Simulation summary

At the DFT-PBEsol level, a neutral Si vacancy defect (site 1 of 3) in Ba2SrSi6 (No. 2) (36-atom simulation cell, with respect to the elemental phases) shows a formation energy of 1.1 eV.
At the PET-OMat-S+D3(BJ) (machine-learned potential) level, a neutral Sn-on-Na antisite in NaSnSb (P63mc) (24-atom cell, from the pure elements) shows a formation energy of 1.3 eV.
At the MACE-MPA-0 (machine-learned potential) level, a neutral Ti vacancy in TiNbSiGe (Cm) (32-atom cell, from the pure elements) shows a formation energy of 2.0 eV.
According to PET-OMAD-S (machine-learned potential), a neutral Sb-on-Te antisite (site 2 of 4) in trigonal GST-147 (36-atom simulation cell, with respect to the elemental phases) (remark: doubtful: it includes the strain energy of another functional's geometry) has a formation energy of 0.4 eV.
At the r2SCAN+rVV10 level, a neutral H interstitial in MoVS2Se2 (P3m1) (24-atom cell, from the pure elements) (remark: doubtful: it includes the strain energy of another functional's geometry) shows a formation energy of 0.1 eV.
At the DFT (LDA) level, a neutral O vacancy defect in MnHfO3 (No. 161) (40-atom simulation cell, with respect to the elemental phases) (remark: doubtful) shows a formation energy of 6.3 eV.
According to PBE+D3(BJ), a neutral Ga self-interstitial in zinc-blende gallium antimonide (No. 216) (Sb-rich environment, 32 atoms per supercell) (remark: doubtful: it includes the strain energy of another functional's geometry) has a formation energy of 1.3 eV.
At the SevenNet-l3i5+D3(BJ) (machine-learned potential) level, a neutral Zr vacancy defect in monoclinic zirconia (No. 14) (Zr-rich environment, 24 atoms per supercell) shows a formation energy of 16.2 eV.
According to r2SCAN+D3(BJ), a neutral Mo-on-Nb antisite (site 2 of 2) in Nb2Mo4IrPt (No. 6) (32-atom simulation cell, with respect to the elemental phases) (remark: doubtful: it includes the strain energy of another functional's geometry) has a formation energy of 0.6 eV.
At the r2SCAN+D3(BJ)+SOC level, a neutral Hf vacancy defect in HfSSe (No. 156) ((0001) biaxial strain ε = +1.5%, 27-atom cell, relative to the pure elements) (remark: doubtful: it includes the strain energy of another functional's geometry) shows a formation energy of 8.0 eV.
According to DFT-PBEsol, a neutral N self-interstitial in zirconium nitride (No. 194) (N-rich environment, 36 atoms per supercell) has a formation energy of 2.8 eV.
According to PET-MAD-S 1.6 (machine-learned potential), a neutral Se vacancy (site 4 of 4) in a sheet of TaMo3Se8 (36-atom cell, from the pure elements) has a formation energy of 2.9 eV.